Simulation summary

According to SCAN, tetragonal PbB2Se4 (space group I422, no. 97) (remark: doubtful: it includes the strain energy of another functional's geometry) has an enthalpy of formation of -0.28 eV/atom.

At the rVV10 level, monoclinic Hf2TiSnSe8 (space group C2/m, no. 12) shows an enthalpy of formation of -0.95 eV/atom.

At the RPA@PBEsol level, orthorhombic Mn2CoB2 (space group Cmmm, no. 65) (remark: doubtful: it includes the strain energy of another functional's geometry) shows an enthalpy of formation of -0.33 eV/atom.

At the r²SCAN level, AgCdGaSe3 (space group Cm) shows an enthalpy of formation of -0.59 eV/atom.

According to r²SCAN, MoCrB2 (space group Amm2) has an enthalpy of formation of -0.43 eV/atom.

According to r²SCAN, monoclinic Pt8NiAg (space group P2/m, no. 10) (remark: doubtful) has an enthalpy of formation of -0.01 eV/atom.

At the RPA@PBEsol level, cubic PtCu2 (space group Fm-3m, no. 225) (remark: doubtful: it includes the strain energy of another functional's geometry) shows an enthalpy of formation of 0.36 eV/atom.

According to PET-MAD-S 1.6 (machine-learned potential), tetragonal ZnSnP2 (zinc tin phosphide) (space group P-4m2, no. 115) has an enthalpy of formation of -0.28 eV/atom. In experiments on ZnSnP2 (I-42d), the formation enthalpy is -86.6 kJ/mol.

According to LDA, monoclinic ZnAl2ZrN4 (space group Pm, no. 6) has an enthalpy of formation of -1.35 eV/atom.

According to PBEsol+D3(BJ), monoclinic NaLaSeS (space group C2/m, no. 12) has an enthalpy of formation of -1.93 eV/atom.

According to RPA@r2SCAN, NbV2Au3 (space group P4/mmm) has an enthalpy of formation of -0.01 eV/atom.

According to r2SCAN+SOC, SrPdAg4 (space group P-6m2) has an enthalpy of formation of -0.28 eV/atom.

According to GGA-PBEsol, tetragonal ZrAuZn2 (space group P4/mmm, no. 123) has an enthalpy of formation of -0.31 eV/atom.

At the r²SCAN level, MoP (space group Cmcm) shows an enthalpy of formation of -0.37 eV/atom.

At the PET-OMat-S (machine-learned potential) level, trigonal MgIr2Sn2 (space group P-3m1, no. 164) shows an enthalpy of formation of -0.31 eV/atom.

At the N12 level, In5P4Sb (space group I-4m2) shows an enthalpy of formation of -0.12 eV/atom.

According to vdW-DF, HfZrCo4 (space group F-43m) has an enthalpy of formation of -0.34 eV/atom.

According to LDA, hexagonal ScNiAl (space group P-62m, no. 189) (remark: doubtful: it includes the strain energy of another functional's geometry) has an enthalpy of formation of -0.65 eV/atom.

According to PET-MAD-S 1.6 (machine-learned potential), trigonal Mg2Zn4Se5Te (space group P3, no. 143) has an enthalpy of formation of -1.00 eV/atom.

According to r2SCAN+SOC, tetragonal HfRhPtZn (space group I-4m2, no. 119) has an enthalpy of formation of -0.93 eV/atom.

At the PET-OMAD-S (machine-learned potential) level, tetragonal Al4AsS3 (space group I4/mmm, no. 139) shows an enthalpy of formation of -0.58 eV/atom.

According to GGA-PBEsol, Zr2Pd3Ag (space group P4mm) has an enthalpy of formation of -0.65 eV/atom.

According to r²SCAN, orthorhombic Ta2Co3Ru3 (space group Fmmm, no. 69) has an enthalpy of formation of -0.11 eV/atom.

According to HSE, monoclinic NiNb (space group P21/m, no. 11) has an enthalpy of formation of -0.09 eV/atom. As measured, NiNb (phase not stated) has a formation enthalpy of -45.2 kJ/mol.

At the optB88-vdW level, rhombohedral AlGaSSe2 (space group R3m, no. 160) shows an enthalpy of formation of -0.85 eV/atom.

According to SOGGA11, Zr4W4Al3Ga (space group Amm2) has an enthalpy of formation of -0.28 eV/atom.

According to AM05, Si3Se4 (space group C2/m) (remark: doubtful: it includes the strain energy of another functional's geometry) has an enthalpy of formation of -0.16 eV/atom.

At the vdW-DF-cx level, NaLi2P (space group Fm-3m) shows an enthalpy of formation of -0.58 eV/atom.

According to BLYP+SOC, tetragonal NaK2I3 (space group I4/mmm, no. 139) (remark: doubtful: it includes the strain energy of another functional's geometry) has an enthalpy of formation of -1.50 eV/atom.

At the GGA-PBEsol level, tetragonal Hf3ScTi4P4 (space group I4mm, no. 107) shows an enthalpy of formation of -1.22 eV/atom.

According to MACE-MPA-0 (machine-learned potential), monoclinic Co2Pt2Al (space group C2/m, no. 12) has an enthalpy of formation of -0.40 eV/atom.

At the LDA level, tetragonal Ag3AsS4 (silver thioarsenate) (space group I-42m, no. 121) (remark: doubtful: it includes the strain energy of another functional's geometry) shows an enthalpy of formation of -0.10 eV/atom.